With GGA-PBEsol, we obtain for Bi substituting for As (site 2 of 2) in In7P2As2Sb3 [Cm] (1 in 6) a substitution energy E_sub of 0.63 eV.